First-principles data

Formula & Case & Theory & Remark & Result \\
\hline
amorphous SiO2 with 4.1 OH per nm² & band of the symmetric C-H stretch of CH3 bonded to C (2 modes per cell) at the reacting site after the step O-H* + SiMe3(NEt2) → O-SiMe2(NEt2)* + CH4, 1.5 nm² cell & PBEsol & such values missed their lab check in r2SCAN+rVV10; one small patch, and a learned potential made the glass; the product may have lower forms & intensity-weighted ⟨ν̃_harm⟩ 2958 cm-1 \\
bare Ru(0001) surface & band of the O-C stretch of CH3 bonded to O (one mode per cell) at the reacting site before the step OMe* + H* → MeOH (earlier: MeOH dissociates at a bond to H), A$_{cell}$ = 1.0 nm² & r²SCAN+rVV10 & such values missed their lab check in r2SCAN+rVV10 & wave number (harmonic) 1012 cm-1; harmonic vibrational frequency upon H-to-D isotopic substitution 996 cm-1 \\
β-Si$_{3}$N$_{4}$(0001) functionalized with NH$_{2}$ at 6.0/nm² and NH at 6.0/nm² & band of the scissor of NH2 bonded to Si (3 modes per cell) at the reacting site before the step N-H* + Mo(NtBu)2(NMe2)2 → N-Mo(NtBu)2(NMe2)* + HNMe2, A$_{cell}$ = 1.5 nm² & PBEsol & such values missed their lab check in r2SCAN+rVV10 & intensity-weighted ⟨ν̃_harm⟩ 1442 cm-1 \\
a-InGaZnO$_{4}$ surface at a coverage of 6.9 OH/nm² & band of the bend of OH bonded to Ga and In (the higher in wavenumber of 2 such; one mode per cell) at the reacting site before the step O-H* + Si(OEt)4 → O-Si(OEt)3* + EtOH, A$_{cell}$ = 1.2 nm² & r²SCAN+rVV10 & such values missed their lab check in r2SCAN+rVV10; one small patch, and a learned potential made the glass & wave number (harmonic) 947 cm-1; harmonic vibrational frequency upon H-to-D isotopic substitution 714 cm-1 \\
amorphous Al2O3 with 7.2 OH per nm² & band of the bend of OH bonded to Al and Hf (one mode per cell) at the reacting site after the step O-H* + HfCl4 → O-HfCl3* + HCl, 1.1 nm² cell & r²SCAN+rVV10 & such values missed their lab check in r2SCAN+rVV10; one small patch, and a learned potential made the glass; other bonds also changed, which the equation doesn't show; the product may have lower forms & wave number (harmonic) 863 cm-1 \\
bare Si(100), with buckled dimers (p(2×2)) & band of the antisymmetric Si-C stretch of CH3 bonded to Si (mixed with the rock of CH3 bonded to Si; the higher in wavenumber of 2 such; one mode per cell) at the reacting site after the step SiMe3Cl → SiMe3* + Cl*, 1.2 nm² cell & PBEsol & the product may have lower forms & wave number (harmonic) 725 cm-1 \\
a-HfO$_{2}$ surface at a coverage of 6.7 OH/nm² & band of the bend of OH bonded to two Hf (mixed with the antisymmetric Hf-O stretch of OH bonded to two Hf; the 3rd highest in wavenumber of 4 such; one mode per cell) at the reacting site after the step O-H* + HfCl4 → O-HfCl3* + HCl, A$_{cell}$ = 1.2 nm² & PBEsol & such values missed their lab check in r2SCAN+rVV10; one small patch, and a learned potential made the glass; the product may have lower forms & wave number (harmonic) 593 cm-1 \\